Simulation summary

bare (110)-oriented tungsten surface, N atom (in C2H6N; bonded to 2 C, and to 2 W of the surface; one of 2 alike) of reacted Sn(NMe2)4 (split into C4H12N2Sn (on W) and 2 × C2H6N (on W)), coverage 0.88 per nm² | r2SCAN ΔSCF on r2SCAN+rVV10 geometries (remark: not checked against measurements; other products may be lower) | ΔBE(N 1s) relative to N bound to 2 C and Sn in TDMASn vapor after adding the pre-adsorption work function φ: 0.08 eV | initial-state component of the N 1s chemical shift with respect to nitrogen bonded to 2 C and one Sn in gaseous tetrakis(dimethylamino)tin, after adding the work function of the surface before adsorption: 2.38 eV | final-state (screening) part of the N 1s shift (relative to N bonded to 2 C and Sn in gaseous Sn(NMe2)4, after adding the adsorbate-free surface's work function): -2.30 eV
aqueous reaction between the HF2⁻ anion and Ge(OH)3-Cl that breaks the Ge–Cl bond, 3 further explicit waters, etchant at 1 mol/L, associative path | ωB97M-V/C-PCM//B3LYP-D4 (remark: this method missed its lab check; the change with temperature is unreliable) | log10(k_Eyring/s⁻¹) per bond at 80 °C with 1 mol/L etchant: 9.8
the reaction Ir(Cp)* → Ir(cyclo[CCHCHCHCH])* + H* on Ir(211) | rev-vdW-DF2 (remark: this method missed its lab check) | ETS − EIS, with the adsorbed reactant as initial state: 0.68 eV
hydroxylated m-HfO2(-111) with terminal and bridging OH coverages of 2.3 and 2.3 nm⁻², Cl atom (bonded to Si, and to Hf of the surface; Cl-Si 2.14 Å, Cl-surface Hf 2.99 Å) of intact adsorbed SiCl4, coverage 0.76 per nm² | PBEsol ΔSCF on r2SCAN+rVV10 geometries (remark: not checked against measurements; at best metastable, as a reacted form is lower) | Cl 2p3/2 CLS vs. Si-bonded Cl in gas-phase SiCl4: -1.82 eV
Mg on Ru's site in amorphous Ru37Ta37N26, mean over sites | r2SCAN (remark: a learned potential made the glass) | Bader charge of Mg: 1.58 e | volume of the Bader basin of Mg: 5.2 Å^3 | magnetic moment of Mg: 0.0 μB | NN distance around Mg: 2.42 Å
α-quartz SiO2 (P3221), interstitial Cu, in its lowest form at each charge | DD-r2SCAN (remark: the supercell may bias an open shell's anisotropy; not checked against measurements) | lowest eigenvalue of the elastic dipole tensor in charge state +2, with the Fermi level at the VBM (positive for lattice expansion): -2.3 eV | middle of the three eigenvalues of the elastic dipole P, charge state q = +2, Fermi level pinned at the VBM, P > 0 for expansion: -1.4 eV | largest elastic dipole eigenvalue at charge +2, Fermi energy at the valence-band maximum (positive if the lattice expands): 3.6 eV
substitutional Zr–S vacancy complex, with Zr at the Mo site, in freestanding monolayer 2H-MoS2 | rev-vdW-DF2 (remark: a lower bound, as the guest's own compounds aren't counted; not checked against measurements) | neutral defect formation energy under Mo-rich conditions, with μ_Zr referenced to hcp Zr: 1.04 eV | neutral defect formation energy under S-rich conditions, with μ_Zr referenced to hcp Zr: -0.30 eV
gas-phase reaction e + TeO2(OH)2 → OH⁺ + TeO2(OH) + 2e | r2SCAN-D4//ωB97X-D3(BJ) (remark: not checked against measurements) | thermochemical threshold at 0 K: 15.61 eV
gaseous SF2Br, name: bromodifluorosulfur | B2GP-PLYP-D3(BJ)//ωB97X-D3(BJ) (remark: not checked against measurements) | ionization energy without geometry relaxation: 10.37 eV | VEA: 2.50 eV | adiabatic electron affinity: 3.56 eV | VDE (anion): 4.21 eV
the gas-phase dissociative ionization e⁻ + CoCl(OH) → CoCl + OH⁺ + 2 e⁻ | r2SCAN-D4//ωB97X-D3(BJ) (remark: not checked against measurements) | thermochemical threshold at 0 K: 17.17 eV
Mo (110), bare, MoO2Cl2 adsorbed on a full inhibitor layer of 1,2,4-triazole (bound by triazole → C2H3N3*; 2.6 per nm²), less one molecule per cell,, 1.54 nm² cell | transition-state theory on optB88-vdW//r2SCAN+rVV10 (remark: not checked against measurements; with estimated vibrations) | activation energy for molecular desorption from the Arrhenius equation at 400 °C: 4.50 eV | 250 °C rate constant for desorption as the intact molecule, as log10(k/s⁻¹): -25.2 | 400 °C rate constant for desorption as the intact molecule, as log10(k/s⁻¹): -15.5 | 550 °C rate constant for desorption as the intact molecule, as log10(k/s⁻¹): -9.4
gas-phase reaction BHBr2 → BBr2 + H | a collision-limit estimate on CCSD(T)//PBE0-D3(BJ) (remark: not checked against measurements) | upper-bound log10 k(p→∞) at 200 °C, with k in s⁻¹: -30.9 | upper-bound log10 k(p→∞) at 300 °C, with k in s⁻¹: -22.6 | upper-bound log10 k(p→∞) at 400 °C, with k in s⁻¹: -16.7
CH2OH adsorbate on Ru(0001) precovered with ethylcyclopentadienyl at an areal density of 1.3 nm⁻², 1.59 nm² cell | optB88-vdW//rev-vdW-DF2 (remark: the same calculation in rev-vdW-DF2 missed its lab check on clean surfaces; the clean surface's cell may differ in width) | ΔΔE_ads vs. clean surface (positive = weaker binding): 0.07 eV
HexSH adsorbed on diamond(100)-(2×1), with one H on each dimer atom, coverage 0.99 per nm², intact | HSE06-D3//r2SCAN+rVV10 (remark: not checked against measurements) | adsorbate binding energy Eb (more negative = stronger binding): -0.63 eV
CdTe (cadmium telluride) (F-43m, #216), glide on (111) with slip vector 1/2[1-10], in the shuffle set, under 3% compressive strain along the plane's normal, counting the work against that constant stress | LDA on r2SCAN geometries (remark: not checked against measurements) | γ_usf with in-plane atomic positions held fixed and relaxation along the plane normal: 460 mJ/m²
a single Cu adatom on Al(110) | transition-state theory on PBEsol with r2SCAN+rVV10's prefactor (remark: the same calculation in r2SCAN+rVV10 missed its lab check on barriers; the adatom is metastable, as it's lower once it enters or rearranges the surface; the prefactor is assumed, and may be tenfold off) | per-path rate constant for adatom exchange with a surface atom at 25 °C: 110000 s⁻¹ | per-path rate constant for adatom exchange with a surface atom at 100 °C: 3.5e+06 s⁻¹ | per-path rate constant for adatom exchange with a surface atom at 250 °C: 1.9e+08 s⁻¹ | per-path rate constant for adatom exchange with a surface atom at 400 °C: 1.7e+09 s⁻¹
substitutional Mg on an In site near the amorphous HfO2/amorphous In3GaZn2O8 interface, 3.2 Å into the amorphous In3GaZn2O8 from interface 1 | HSE06 (remark: one site in one model; this method missed its lab check) | thermodynamic transition level ε(+1/-1) relative to the valence band maximum of amorphous In3GaZn2O8: 1.10 eV
pristine (100) surface of TiN, reaction Mo(MeCp)(CO)2(NO) → O* + C8H7MoNO2* (Mo(MeCp)(CO)2(NO) = dicarbonyl(methylcyclopentadienyl)(nitrosyl)molybdenum) at a full inhibitor layer of butanethiol (bound by BuSH → C4H9S* + ½ H2; 5.6 per nm²), less one molecule per cell,, 1.78 nm² cell, gas at 10 Pa | transition-state theory on rev-vdW-DF2//r2SCAN+rVV10 (remark: not checked against measurements; an unconfirmed saddle; the product can fall back, so it assumes a further step that takes 1 s; the reference layer relaxed to a lower form; with estimated vibrations) | log10(net TOF / s⁻¹) at 150 °C, without competing reactions: -25.1 | log10(net TOF / s⁻¹) at 250 °C, without competing reactions: -22.1 | log10(net TOF / s⁻¹) at 350 °C, without competing reactions: -21.1
GaAs (F-43m), ordered alloy with Si on 1 of 8 Ga sites, neutral Ga7SiAs8 cell of symmetry F-43m, in tension along [111], other stresses relaxed | PBEsol | true stress σ at a tensile strain of 15%: 11.3 GPa | true stress σ at a tensile strain of 17.5%: 11.8 GPa | true stress σ at a tensile strain of 18.8%: 11.7 GPa | true stress σ at a tensile strain of 20%: 10.9 GPa
fluorinated monoclinic ZrO2(001) with 7.5 bridging F/nm², after adsorption of 1.9 HF/nm², removal of one surface atom as ZrF4(g), 1.07 nm² cell | HSE06//r2SCAN+rVV10 (remark: not checked against measurements; an upper bound) | removal energy of the most easily removed site found, with surface species providing any ligands: 3.79 eV
dissociation of surface-bound cyclo[C(CH2CH3)(SiCl)CHCHCHCH] into cyclo[C(CH2CH3)(Si)CHCHCHCH]* and Cl* on CoSi2(111) terminated by Si | rev-vdW-DF2 (remark: not checked against measurements) | reaction energy relative to isolated adsorbed species, without coadsorbate interactions: 0.01 eV
Si, interstitial carbon atom complexed with a gallium substitutional, charge 0, spin 1/2, about C2v symmetry, nucleus: C with 2 Si at 1.82 Å and 1 Ga at 1.92 Å, part of the defect and with the most spin | HSE06 | ¹³C isotropic hyperfine parameter a_iso: 64.3 MHz | axial component b of the carbon-13 hyperfine tensor (A∥ = a + 2b): 53.3 MHz | atomic spin population (Voronoi partitioning): 0.620 electrons | s-orbital spin population in the atom's PAW sphere: 0.019 electrons | p-orbital spin population in the atom's PAW sphere: 0.306 electrons
cleavage of the Ni(CO)(PH3)–CO bond in gas-phase Ni(CO)2(PH3) | ωB97M-V//ωB97X-D3(BJ) (remark: not checked against measurements) | bond strength (BDE, 0 K): 1.36 eV
TiBr + O channel of gas-phase TiOBr dissociation | CCSD(T)//ωB97X-D3(BJ) (remark: not checked against measurements; some of this molecule's thresholds have a large triples correction) | bond strength (BDE, 0 K): 7.26 eV